Calculations on the initial complex formed between In(OH)F2 and H2O in the gas phase before protolytic cleavage to In(OH)2F and HF (S = 0) with ωB97X-D3(BJ) yield an interatomic distance R(In-F) for the bond cleaved during the reaction of 1.95 Å, a Mayer bond order of the In–F bond broken in the reaction of 0.81, an interatomic distance R(H-O) for the bond cleaved during the reaction of 0.97 Å, a Mayer bond order of the H–O bond broken in the reaction of 0.95, an In–O distance (bond formed in the reaction) of 2.28 Å and a MBO of the In–O bond that forms in the reaction of 0.37.